Compound  Symmetry  Theory  Result
LiIn2VCl5  Cmc21  r2SCAN+U+rVV10  band center ε_3p − E_VBM of occupied Cl states -3.83 eV
BaAu2ZnIn  I-4m2  r2SCAN meta-GGA  magnitude of e²qQ/h at the Zn site 3.82 MHz; highest pure quadrupole resonance frequency of zinc 1.14 MHz; principal EFG component Vzz at the In site -6.64 ×10²¹ V/m²; asymmetry parameter of the electric field gradient at In 0.00; magnitude of e²qQ/h at the In site 124 MHz; highest pure quadrupole resonance frequency of indium 20.7 MHz
RhAu2Ga8  C2/m, No. 12  r2SCAN meta-GGA  DOS at the Fermi level 0.32 per eV per atom
Y3NiAl3Si2  P-62m, No. 189  r2SCAN meta-GGA  principal EFG component Vzz at the Y site -1.71 ×10²¹ V/m²; asymmetry parameter of the electric field gradient at Y 0.45; principal EFG component Vzz at the Ni site 2.41 ×10²¹ V/m²; asymmetry parameter of the electric field gradient at Ni 0.00; magnitude of e²qQ/h at the Ni site 9.44 MHz; highest pure quadrupole resonance frequency of nickel 4.72 MHz
Ca2Zn6In  P-3m1, No. 164  r2SCAN meta-GGA  imaginary dielectric function ε2 (interband only) at 0.5 eV 94; imaginary dielectric function ε2 (interband only) at 0.75 eV 76; imaginary dielectric function ε2 (interband only) at 1 eV 66; imaginary dielectric function ε2 (interband only) at 1.25 eV 49; imaginary dielectric function ε2 (interband only) at 1.5 eV 30; imaginary dielectric function ε2 (interband only) at 2 eV 15
Cu5Sn  C2, No. 5  r2SCAN meta-GGA  imaginary dielectric function ε2 (interband only) at 3 eV 9.2; imaginary dielectric function ε2 (interband only) at 5 eV 6.7
HfZrMoCu  F-43m  r2SCAN meta-GGA  incompressibility 149 GPa
EuYbSi4N7  P63mc, No. 186  r2SCAN meta-GGA  volume-specific absorption cross-section σ_abs/V of a small sphere in H₂O (400–700 nm) 1.1 μm²/μm³; volume-specific absorption cross-section σ_abs/V of a small sphere in H₂O (700–1350 nm) 0.21 μm²/μm³